DFT results

At the rev-vdW-DF2 level, Re(C5H5)(CO)3(s) (hypothetical molecular crystal built by substitution into the Mn analogue's structure, P21/c, 4 f.u. per primitive cell) shows a mean Re-C bond length of 2.169 Å, a shortest intermolecular O-H contact of 2.35 Å, a shortest intermolecular C-H contact of 2.81 Å, a shortest intermolecular O-C contact of 3.19 Å and a shortest intermolecular Re-C contact of 4.18 Å.